Computed values

compound & symmetry & case & theory & result \\
\hline
nickel beryllium phosphide (Ni₄Be₄P) & R3m & - & r2SCAN & density 5.83 g/cm³; cohesive energy 4.56 eV/atom; states at Fermi level 0.355 per eV per atom \\
InSb-IV & Cmcm & (021)-oriented surface & r2SCAN+rVV10 & surface energy 0.48 J/m2 \\
TeSeO₄ & Pnma & - & HSE06 & electronic permittivity 3.84; lowest optical vibration at Γ -21 cm⁻¹; highest vibration at Γ, with the longitudinal shift 874 cm⁻¹ \\
mercury gallium selenide (HgGa₂Se₂) & R3̄m & - & ensemble Monte Carlo (on r2SCAN's valleys corrected by HSE06) & fall of the electrons' velocity between the field of its maximum and twice that field 17 %; maximum drift velocity of electrons 0.64 10⁷ cm/s; field at which electrons reach 90% of their maximum velocity 41 kV/cm; electron mobility along the field by Monte Carlo 230 cm²/(V s); mean energy of electrons at 100 kV/cm 0.247 eV; mean velocity of electrons over their first 50 nm at 100 kV/cm 0.84 10⁷ cm/s \\
thallium holmium telluride (TlHoTe₂) & R3̄m & - & a model fitted to full electron-phonon transport (PBEsol, on bands fitted to HSE06's) & best power factor with electrons, as a mean over directions, by a model fitted to full matrix elements 26 μW/(cm K²) \\
PbGeAsO₆ & P312 & - & r2SCAN+rVV10 & density 7.16 g/cm³; energy above competing phases 45 meV/atom; cohesive energy 4.53 eV/atom; states at Fermi level 0.22 per eV per atom \\
yttrium nitride (Y₄N₃) & R3̄m & - & r2SCAN & volume 17.4 Å³/atom \\
BaPd3Hf4O12 & Im-3 & - & r2SCAN+rVV10 & volume 12.2 Å³/atom \\
Cs₂WSe₂S₂ & Pnma & temperature: 300 & Boltzmann equation in r2SCAN & mean lattice thermal conductivity at 300 K by the Boltzmann equation in r2SCAN 0.24 W/(m K); lattice thermal conductivity in its worst direction at 300 K by the Boltzmann equation in r2SCAN 0.22 W/(m K); ratio of the best direction's lattice thermal conductivity to the worst's at 300 K by the Boltzmann equation in r2SCAN 1.28; mean width of the phonons, as a share of their frequency, in r2SCAN at 300 K 7.9 %; share of the lattice thermal conductivity that is tunnelling between modes in r2SCAN at 300 K 40 % \\
Tc₂CuIn₈ intermetallic & P4/mmm & - & PBEsol & computed band gap 0.00 eV \\
HfSiTe & P4/nmm & - & r2SCAN+D4 & depth of a free layer's highest filled level below the vacuum's 4.77 eV; step in the vacuum level across a free layer 0.00 eV; computed excess of a free layer's band gap over the crystal's 0.00 eV; net moment of a free layer 0 μB per nm²; exfoliation energy 20.2 meV/Å² \\
copper mercury aluminum telluride (CuHg₂AlTe₄) & P222₁ & - & HSE06 & formation energy -0.38 eV/atom \\
ordered Ga₀.₅Al₀.₅I₂ & Pnna & - & Meep, on r2SCAN with the gap of HSE06 & wire-grid extinction ratio at 193 nm 40.8 dB; wire-grid transmittance at 193 nm 29 % \\
yttrium niobium nitride (Y₄NbN₅) & C2/m & (312̄)-oriented surface & r2SCAN & surface energy 1.11 J/m2 \\
Ba3WC3 & P63 & - & r2SCAN & bulk modulus 36 GPa \\
Li3Mg2ZnAs3 & I-4m2 & - & r2SCAN & energy above competing phases 48 meV/atom; cohesive energy 2.78 eV/atom \\
Mn₃CoNi₂ intermetallic & P3̄m1 & - & r2SCAN & shear modulus 109 GPa; Young's modulus 270 GPa \\
K₂Na₆PdGa intermetallic & P4/nmm & no spin & r2SCAN & density 1.66 g/cm³; cohesive energy 1.61 eV/atom; states at Fermi level 0.44 per eV per atom \\
CdGe2Se2 & P-3m1 & - & r2SCAN+rVV10 & volume 24.8 Å³/atom \\
barium strontium beryllium silicide (BaSr₃Be₄Si₄) & P3̄m1 & - & r2SCAN & density 3.40 g/cm³; energy above competing phases 67 meV/atom; cohesive energy 3.74 eV/atom; states at Fermi level 0.22 per eV per atom \\
indium gallium sulfide (InGa₂S₃) & Pnnm & - & r2SCAN+rVV10 & shear modulus 22 GPa; Young's modulus 54 GPa \\
beryllium cobalt sulfide (Be₃CoS₄) & P4̄3m & - & r2SCAN & bulk modulus 91 GPa \\
sodium tantalum niobium oxide (Na₂TaNbO₄) & P6̄m2 & carriers: electrons, per-atom: 0.05 & r2SCAN & superconducting temperature with 0.05 electrons per atom in r2SCAN 16.9 K; superconducting temperature by anisotropic theory with 0.05 electrons per atom in r2SCAN 18.4 K; electron-phonon coupling λ with 0.05 electrons per atom in r2SCAN 1.32; logarithmic mean energy of the phonons that couple with 0.05 electrons per atom in r2SCAN 12.6 meV \\
aluminum germanide (AlGe₂) & Pmma & - & r2SCAN & root-mean-square Fermi velocity 9.07 10⁵ m/s; plasma frequency along a 4.77 eV; plasma frequency along b 4.85 eV; plasma frequency along c 1.50 eV \\